First-principles data

formula, space group, method, distance to the next valence band [eV]
MgAl2Si6O16, No. 1, r2SCAN meta-GGA, 0.01